First-principles data

rev-vdW-DF2//r2SCAN+rVV10 run on clean GaAs(001)-c(4×4)α surface, neutral Si atom on Ga's site, 1.28 nm² cell (remark: r2SCAN+rVV10 missed its lab check; the reference has a trapped carrier, so it depends on that one's depth) finished: energy of the atom in the outermost layer relative to the ninth layer = -0.24 eV, segregation energy from the ninth atomic layer to the third atomic layer (negative if favourable) = -0.62 eV, segregation energy from the ninth atomic layer to the fifth atomic layer (negative if favourable) = -0.28 eV, segregation energy from the ninth atomic layer to the seventh atomic layer (negative if favourable) = -0.15 eV
r2SCAN run on a-In–Ga–Zn–O with cation ratio In:Ga:Zn = 1:3:2, Zn atom (bonded to 5 O at 1.88 to 2.13 Å), defect-free, quenched sample 4 (remark: such values missed their lab check; a learned potential made the glass) finished: ⁶⁷Zn quadrupole coupling constant (C_Q) = -16.5 MHz, electric-field-gradient (EFG) asymmetry η = 0.55